{"compound": "Ga2SeS", "system": "As substituting for S in a sheet, 1 in 8", "method": "PBEsol+D3", "calculated maximum bandgap in the neighbourhood of the Fermi energy [eV]": 1.230, "calculated ε(lowest unoccupied) − ε(highest occupied) [eV]": 0.211}
{"compound": "Ca2RuRh3Si4", "space_group": "#115", "system": "neutral point defect V_{Ca}, 30-atom cell, from the pure elements", "method": "DFT-PBEsol", "defect formation enthalpy ΔH_f [eV]": 3.76}
{"compound": "MgScNiCu", "space_group": "F-43m", "system": "neutral Mg-on-Cu antisite, 32-atom cell", "method": "DFT (r2SCAN)", "electronic DOS in a window of about ±0.4 eV centered on the Fermi energy [states/eV per atom]": 0.630}
{"compound": "Mg9AgIn2", "space_group": "P4/mmm", "system": "neutral Ag-on-In antisite, 48-atom cell, from the pure elements", "method": "r2SCAN+rVV10", "remark": "doubtful: it includes the strain energy of another functional's geometry", "defect formation enthalpy ΔH_f [eV]": 0.27}